Computed values

With EV93, we obtain for the (11-20) surface of CsYMnBr6 (space group P312) (10.5 Å film) a maximum atom-resolved spin moment of 4.471 Bohr magnetons. With r2SCAN, we obtain for the (001) surface of cotunnite-type manganous fluoride (space group Pnma) (t_film = 13.7 Å) (remark: not the ground state) a maximum atom-resolved spin moment of 4.415 Bohr magnetons. Calculations on the (11-20) surface of La2FePdO6 (space group R-3) (8.5 Å film) with r²SCAN+rVV10 (remark: not the ground state) yield a maximum atom-resolved spin moment of 3.319 Bohr magnetons. With r2SCAN, we obtain for the (110) surface of monoclinic Y2NiF8 (space group C2/m) (t_film = 11.0 Å) a maximum atom-resolved spin moment of 1.751 Bohr magnetons. Calculations on the (111) surface of L12 MnPd3 (space group Pm-3m) (t_film = 4.4 Å) with HSE06 yield a maximum atom-resolved spin moment of 4.479 Bohr magnetons. Calculations on monoclinic MoTlOI4 (space group C2) with PBEsol+SOC (remark: not the ground state) yield a maximum atom-resolved spin moment of 0.665 Bohr magnetons and a largest single-atom μ_orb (magnitude) of 0.092 Bohr magnetons. Calculations on the (100) surface of tetragonal Sr2CuCrO3S (space group P4/nmm) (t_film = 7.7 Å) with HSE06 yield a maximum atom-resolved spin moment of 2.519 Bohr magnetons. Calculations on P on the N site (next to 1 S and 1 V) in triclinic VS2N3Cl2 (space group P-1) (P doping level: 16.7%) with LDA (remark: doubtful: differences from other cells or methods may come from unequal k-meshes, smearings or other settings) yield a maximum atom-resolved spin moment of 0.795 Bohr magnetons. Calculations on Sr2FeO3Br (space group P4/nmm) with HSE06+D3(BJ) yield a maximum atom-resolved spin moment of 4.157 Bohr magnetons. With PBEsol, we obtain for monoclinic BaV3O8 (space group P2_1/m) a maximum atom-resolved spin moment of 0.567 Bohr magnetons. Calculations on a neutral Fe antisite on the Ni site (site 1 of 2) in hexagonal FePdNi6 (space group P-6m2) (simulation box of 24 atoms) with HISS yield a maximum atom-resolved spin moment of 3.355 Bohr magnetons. Calculations on the (100) surface of CrAsTe (space group Pca21) (12.6 Å film) with HSE06 yield a maximum atom-resolved spin moment of 3.334 Bohr magnetons. With HSEsol, we obtain for Ge on the O site (site 2 of 5) in β-magnesium molybdate (space group C2/m) (1/32 substitution) (remark: doubtful: differences from other cells or methods may come from unequal k-meshes, smearings or other settings) a maximum atom-resolved spin moment of 0.438 Bohr magnetons. Calculations on monoclinic CoI2O6 (space group P2_1) with r²SCAN+rVV10 yield a maximum atom-resolved spin moment of 2.632 Bohr magnetons. With r2SCAN, we obtain for the (0001) surface of trigonal Co2Pt3Ni (space group P-3m1) (t_film = 6.4 Å) a maximum atom-resolved spin moment of 2.145 Bohr magnetons. With r2SCAN, we obtain for the (10-10) surface of hexagonal rubidium nickel tribromide (space group P6_3/mmc) (t_film = 12.5 Å) (remark: not the ground state) a maximum atom-resolved spin moment of 1.549 Bohr magnetons.